According to r²SCAN+rVV10, the band of the twist of CH2 bonded to two C (mixed with the bend of CH bonded to two C and Ir; wag of CH2 bonded to two C; 5 modes per cell) at the reacting site after the step O-H* + Ir(EtCp)(cod) → O-Ir(cod)* + EtCpH (cod = 1,5-cyclooctadiene) on OH-terminated α-cristobalite SiO₂(101) with 4.9 single Si-OH groups per nm² (simulation cell of 1.6 nm²) (remark: the product may have lower forms) has a relative contribution of the named vibration to the band of 44 %.

At the r²SCAN+rVV10 level, the band of the bend of OH bonded to two Zn (mixed with the bend of OH bonded to Ga and In; the lower in wavenumber of 2 such; one mode per cell) at the reacting site after the step O-H* + AlMe3 → O-AlMe2* + CH4 on a-InGaZnO₄ (6.9 OH/nm²) (simulation cell of 1.2 nm²) (remark: one small patch, and a learned potential made the glass; the product may have lower forms) shows a relative contribution of the named vibration to the band of 58 %.

At the r²SCAN+rVV10 level, the band of the rock of CH3 bonded to Si (mixed with the antisymmetric Si-C stretch of CH3 bonded to Si; the 2nd highest in wavenumber of 3 such; 2 modes per cell) at the reacting site after the step N-H* + SiMe3(NMe2) → N-SiMe3* + HNMe2 on β-Si₃N₄(10-10) surface terminated with 4.5 NH₂ and 4.5 NH per nm² (simulation cell of 1.3 nm²) (remark: the product may have lower forms) shows a relative contribution of the named vibration to the band of 53 %.

According to r²SCAN+rVV10, the band of the bend of CH bonded to two C and Ru (mixed with the C-C stretch of CH bonded to two C and Ru; umbrella of CH3 bonded to C; the highest in wavenumber of 5 such; 2 modes per cell) at the reacting site after the step O-H* + Ru(EtCp)2 → O-Ru(EtCp)* + EtCpH on hydroxylated alpha-Al₂O₃ (0001) carrying 15.3 × 10¹⁴ bridging OH/cm² (simulation cell of 1.4 nm²) (remark: the product may have lower forms) has a relative contribution of the named vibration to the band of 37 %.